Q: What does r2SCAN+D4 give for trigonal PoTe2 [P-3m1] (remark: with spin-orbit coupling)?
A: The energy above the lowest-energy combination of other phases is 66 meV/atom.

Q: What does DFT-r2SCAN give for tetragonal TiMnN [P4/mmm]?
A: The modulus of rigidity is 117 GPa and the tensile modulus is 286 GPa.

Q: What does DFT-r2SCAN give for YNbF6 [P-1]?
A: The calculated smallest direct band-gap energy E_g,dir is 1.09 eV.

Q: What does r2SCAN+U+rVV10 give for trigonal CoBiYO6 [P312]?
A: The theoretical density is 6.73 g/cm3 and the energy above the lowest-energy combination of other phases is 108 meV/atom.

Task: estimate the DFT-r2SCAN result for cubic Ga8Zn7AgSc48C16 [Fm-3m].
Answer: atomic volume 18.0 Å3/atom

Task: estimate the r2SCAN+U result for triclinic Ni2SiO5 [P-1].
Answer: calculated band gap 0.06 eV

Q: What does DFT-r2SCAN give for a hexagonal Co4Fe3B3(10-11) slab [P63mc]?
A: The E_surf is 2.56 J m⁻².

Q: What does r2SCAN+rVV10 give for monoclinic BiIn2Sb [P2/m]?
A: The net spin moment is 0.00 Bohr magnetons per atom.